DFT results

The chlorine–fluorine complex (Cl_O–F_i) in monoclinic ZrO2 (charge -1, spin 1/2, on the O site with 3 Zr at a mean 2.09 Å, about C1 symmetry, nucleus: Cl with 4 Zr at 2.48 to 2.85 Å, 5 O at 2.54 to 2.82 Å and 1 F at 2.55 Å, part of the defect, 2.48 Å from the atom with the most spin) was studied in PBEsol on HSE06 geometries (remark: the isotropic part lacks core polarization; in a test radical the isotropic part was over 25% off the all-electron value), where its isotropic hyperfine parameter A_iso of chlorine-35 equals -2.75 MHz and its ³⁵Cl dipolar hyperfine constant T (A∥ = a_iso + 2T) equals -0.41 MHz.